First-principles data

At the r²SCAN level, the neutral Va_Ni defect in BaNi2Ga2 (space group #139) (25-atom supercell, referenced to the pure elements) shows a formation energy E_f of 0.0 eV. According to GGA-PBEsol, the Ti_Ca defect in Ca2MgCu4Si3 (space group #21) (1-in-6 replacement) has a D(E) averaged from about 0.4 eV below to about 0.4 eV above EF of 0.447 states/eV per atom. At the HSE level, spinel Mg2VO4 shows a D(E) averaged from about 0.4 eV below to about 0.4 eV above EF of 0.000 states/eV per atom and a largest local spin magnetic moment μ_spin of 0.811 μB. At the PET-OMAD-S (machine-learned potential) level, a (001)-oriented Hf3TiIn surface (space group #63) (t_film = 8.7 Å) shows a surface energy σ of 1.6 J/m2.